{"formula": "Cr3B7O13F", "sg": "F-43c", "xc": "r²SCAN+U", "distance between the nearest boron and oxygen atoms [Å]": 1.43, "distance between the nearest chromium and oxygen atoms [Å]": 2.05, "distance between the nearest chromium and fluorine atoms [Å]": 3.02}